Simulation summary

Q: What does GGA-PBEsol give for In2AlP2Bi [P3m1]?
A: The average DOS within approximately ±0.2 eV of the Fermi level is 0.208 states/eV per atom.